Simulation summary

We ran harmonic transition-state theory on r2SCAN+rVV10//rev-vdW-DF2 on the surface reaction CCC_ads → C2_ads + C$_{ads}$ over Mo(321) (remark: the same calculation in rev-vdW-DF2 missed its lab check on barriers) and found that its log10 of the forward rate constant in s⁻¹ (200 °C) is 8.5, its log10 of the forward rate constant in s⁻¹ (300 °C) is 9.3, its log10 of the forward rate constant in s⁻¹ (400 °C) is 9.9 and its log10 of the backward rate constant in s⁻¹ (300 °C, per site at unit coverages) is 4.0.
We ran HSE06 on r2SCAN geometries on an O atom (bonded to 1 In, 2 Ga and 1 Zn; to 2 Ga and 1 Zn without the defect; 2.73 Å from the defect) at an O vacancy holding one H (charge -1; as H on metal; the missing O was bonded to 2 In and 1 Ga; nearest metals Ga at 1.9 Å, In at 2.2 Å, In at 2.5 Å, In at 3.5 Å and In at 3.7 Å) in In-Ga-Zn oxide (amorphous, 3:1:1 metal atomic ratio) (remark: such values missed their lab check; a learned potential made the glass; it may ionize in a larger cell; metals trap two of the electrons, and in HSE06 such forms are almost never as stable as charge +1; the sign means little, as η is near 1) and found that its quadrupole coupling C_Q of ¹⁷O is 1.30 MHz.
We ran r2SCAN+rVV10 on a (100) slab in vacuum with 4 cation layers cleaved from bulk rock-salt ZnO (space group Fm-3m) (clean surface) (remark: not checked against measurements) and found that its spacing between cation layers 1 and 2 (counted from the surface, mean of both faces) is 2.089 Å and its spacing between cation layers 2 and 3 (counted from the surface, mean of both faces) is 2.147 Å.
We ran HSE06 (relaxed in HSE06) on a-In$_{2}$O$_{3}$:O_i (at a site where it relaxes in charge state 0 to a peroxide ion, with O–In bonds of 2.22, 2.28 and 2.34 Å on one O and 2.15 and 2.51 Å on the other) (remark: a learned potential made the glass; not checked against measurements, and a related check on crystals missed; one site in one model) and found that its transition level below conduction band (0/-1) is 0.21 eV, its transition level below conduction band (-1/-2) is 0.70 eV, its transition level above valence band (0/-2) is 1.61 eV, its transition level above valence band (0/-1) is 1.85 eV and its transition level above valence band (-1/-2) is 1.36 eV.
We ran HSE06-D3(BJ)//r2SCAN+rVV10 on the reaction SnH4(g) → SnH3* + H* (dissociative adsorption) at two neighbouring rebonded atoms at a step's foot (bare Si and bare Si) on clean Si(001)-2×1 with rebonded SB steps (4.73 nm² cell) (remark: not checked against measurements; a structure isn't fully relaxed; the steps were kept buckled, though a level form with spins is lower in some methods) and found that its reaction energy (from the separated reactants to the product) is -2.83 eV.
When an isolated neutral As–Mo atom pair (energies in the center-of-mass system, collision at zero impact parameter, lowest state found) is calculated with scalar-relativistic MP2 (remark: not checked against measurements; less sure, as one determinant describes the pair poorly), the distance of closest approach (at 100 eV) is 1.107 Å.
When an O atom (bonded to 1 Ga and 2 Zn; to 1 In, 1 Ga and 2 Zn without the defect; 2.67 Å from the defect) at an O vacancy (charge +2; the missing O was bonded to 1 Ga and 2 Zn; nearest metals Zn at 2.3 Å, Ga at 2.3 Å, Ga at 3.0 Å, Zn at 3.2 Å and Ga at 3.8 Å) in reduced-density amorphous InGaZnO$_{4}$ (ρ = 5.53 g cm⁻³) is calculated with r²SCAN (remark: such values missed their lab check; a learned potential made the glass; includes a lasting rearrangement of the glass), the quadrupole coupling C_Q of ¹⁷O is 4.99 MHz and the field-gradient asymmetry η is 0.35.
When the reaction HfCl4 → HfCl3* + Cl* at a full inhibitor layer of butanal (bound by butanal → C4H7O* + ½ H2; 5.6 per nm²) on clean TiN(100) surface (1.78 nm² supercell, gas pressure 10 Pa) is calculated with transition-state theory on rev-vdW-DF2//r2SCAN+rVV10 (remark: not checked against measurements; an unconfirmed saddle; other bonds change too; with estimated vibrations), the log10 of the reverse rate constant in s⁻¹ (250 °C) is 5.0.